Calculated properties

compound, space group, system, method, result
PaNbO5, Pnma, -, r2SCAN meta-GGA, maximum IR mode intensity 3552 km/mol per formula unit; ΣI_IR/V (all modes) 160.08 km/mol per Å³; relative contribution of the strongest band to the total infrared intensity 22 %; frequency of the highest optical mode at q = 0 neglecting LO–TO splitting 895 cm-1
ScNiC2, P4/nmm, -, "phonons alone in r2SCAN, at 300 K", electron mean free path λ at room temperature (r2SCAN) 5.0 nm
WSiO4, Cc, -, r2SCAN+U, theoretical bandgap energy 2.98 eV
PbSnPoTe, R3m, -, r2SCAN+rVV10, mass per unit volume 8.04 g/cc; E_compound − E_competing phases 13 meV/atom; E_coh 3.18 eV per atom
(-122)-oriented KNaSb2Se4 surface, P1, -, r2SCAN+rVV10, surface energy σ 0.25 J/m²
PbNb6S8, P-3, -, DFT (PBEsol), K_0 118 GPa
scandium orthoaluminate, Pnma, "temperature: 300, grain: 20", r2SCAN meta-GGA, c-axis lattice thermal conductivity at room temperature from the Boltzmann transport equation with r2SCAN 12.78 W/mK
Mg3B2O2, R-3m, -, linear response in r2SCAN, total EPC strength 0.63